Formula	Space group	Case	Functional	Result
Ru7Pd	Im-3m	on the lattice of Fe7Pd	HSE06 hybrid DFT	min. optical phonon freq. at Γ (imag. as negative) -337.4 cm⁻¹
tetragonal TaCoAl<sub>5</sub>	P4/mmm, tetragonal	-	DFT (PBEsol)	min. optical phonon freq. at Γ (imag. as negative) 141.2 cm⁻¹; phonon-limited basal-plane resistivity at 300 K 20.08 μΩ cm; phonon-induced electrical resistivity in the c direction at 300 K 38.97 μΩ cm; electron-phonon coupling strength λ 0.490; electron MFP at 300 K 6.170 nm